Computed values

DFT (PBEsol) predicts that SrMg2F6 (space group P-31m, trigonal) has an a-axis lattice constant of 5.248 angstrom, a cell parameter along the c axis of 5.155 angstrom, a ρ of 3.379 g/cc, a mean nearest-neighbor separation of 2.042 angstrom and a minimum interatomic distance of 1.993 angstrom. DFT (PBEsol) gives Na2Li2SnO4 (space group P-1, triclinic) (remark: doubtful: it relaxed to a cell whose proportions differ from the given one's by over 8%) an absorption edge at α = 10 μm⁻¹ of 3.790 eV, a reflectance R at λ = 589 nm of 10.37 %, a refractive index n (λ = 589 nm) of 1.950, a k (589 nm) of 0.002, a refractive index n (λ = 193 nm) of 1.946 and a k (193 nm) of 0.603. DFT (r2SCAN) gives the (001) surface of YAgS2 (space group C2/m) (12.2 Å film) a calculated E_g of 1.2 eV. hybrid DFT (HSE06) gives a neutral Ge-on-Ca antisite defect in Ca6GeO8 (space group Fm-3m, cubic) (simulation box of 30 atoms) an average outward relaxation of the first-neighbor shell around the defect of 0.052 angstrom and a maximum change in position of a host atom of 0.228 angstrom.